Computed values

Mg2ZnTe3 (Cc) / r2SCAN meta-GGA / r2SCAN-BTE κl ∥ a at room temperature 11.11 W/m-K / lattice thermal cond. κ_latt ∥ b (T = 300 K, r2SCAN, Boltzmann eq.) 10.23 W/m-K / c-axis κ_lat at room temperature from first-principles Boltzmann transport (r²SCAN) 11.11 W/m-K / r2SCAN BTE mean free path Λ50 at 50% thermal conductivity accumulation at room temperature 266.7 nm / r2SCAN-BTE orientationally averaged lattice thermal conductivity at room temperature in the isotopically pure limit 11.05 W/m-K / τ_4ph⁻¹/τ_tot⁻¹ for heat-carrying modes (r2SCAN-BTE, T = 300 K) 16.5 %
NiAs-type magnesium selenide (P63/mmc) / r2SCAN+rVV10 / r2SCAN-BTE κl ∥ a at room temperature 4.69 W/m-K / lattice thermal cond. κ_latt ∥ b (T = 300 K, r2SCAN, Boltzmann eq.) 4.69 W/m-K / c-axis κ_lat at room temperature from first-principles Boltzmann transport (r²SCAN) 6.78 W/m-K / r2SCAN BTE mean free path Λ50 at 50% thermal conductivity accumulation at room temperature 12.6 nm / r2SCAN-BTE orientationally averaged lattice thermal conductivity at room temperature in the isotopically pure limit 5.59 W/m-K / τ_4ph⁻¹/τ_tot⁻¹ for heat-carrying modes (r2SCAN-BTE, T = 300 K) 8.6 %
zinc metagermanate ilmenite / r2SCAN+rVV10 / r2SCAN-BTE κl ∥ a at room temperature 11.66 W/m-K / lattice thermal cond. κ_latt ∥ b (T = 300 K, r2SCAN, Boltzmann eq.) 11.66 W/m-K / c-axis κ_lat at room temperature from first-principles Boltzmann transport (r²SCAN) 8.16 W/m-K / r2SCAN BTE mean free path Λ50 at 50% thermal conductivity accumulation at room temperature 53.3 nm / r2SCAN-BTE orientationally averaged lattice thermal conductivity at room temperature in the isotopically pure limit 10.70 W/m-K / τ_4ph⁻¹/τ_tot⁻¹ for heat-carrying modes (r2SCAN-BTE, T = 300 K) 9.5 %
BiTaO4 (Pnna) / r2SCAN meta-GGA / r2SCAN-BTE κl ∥ a at room temperature 4.20 W/m-K / lattice thermal cond. κ_latt ∥ b (T = 300 K, r2SCAN, Boltzmann eq.) 3.14 W/m-K / c-axis κ_lat at room temperature from first-principles Boltzmann transport (r²SCAN) 3.15 W/m-K / r2SCAN BTE mean free path Λ50 at 50% thermal conductivity accumulation at room temperature 8.8 nm / r2SCAN-BTE orientationally averaged lattice thermal conductivity at room temperature in the isotopically pure limit 3.50 W/m-K / τ_4ph⁻¹/τ_tot⁻¹ for heat-carrying modes (r2SCAN-BTE, T = 300 K) 10.0 %